the gas-phase dissociative ionization e⁻ + n-C5H12 → CH3CHCH2CH2CH3⁺ + H + 2 e⁻, parent molecule: pentane by PBE0-D3(BJ)//ωB97X-D3(BJ) -> thermochemical threshold E$_{th}$(0 K) 11.04 eV